DFT results

intermetallic Mn2CoAl (F-43m)
functional: r2SCAN+rVV10
remark: doubtful: the run may have ended in a false, metastable or unconverged electronic or spin state
maximum spin magnetic moment on a single atom: 3.610 Bohr magnetons

MgV3O4F4 (Pm)
functional: TPSS
maximum spin magnetic moment on a single atom: 1.717 Bohr magnetons

CuGeO3 (copper germanate) (C2/m), 2D form, 2-layer
functional: r2SCAN meta-GGA
remark: not the ground state
maximum spin magnetic moment on a single atom: 0.695 Bohr magnetons

PuCl3 (plutonium trichloride) (P63/m), (0001) facet, t_film = 10.4 Å
functional: DFT (PBEsol)
maximum spin magnetic moment on a single atom: 4.814 Bohr magnetons